1. ordered Ta0.25Nb0.75Ir (Pmma, #51): r2SCAN meta-GGA average Bader volume of Ta 13.0 Å3, average Bader volume of Nb 12.6 Å3, average Bader volume of Ir 19.0 Å3